Calculations on TaCoCuAl in F-43m with r2SCAN+rVV10 yield a volume of 13.1 Å^3/atom.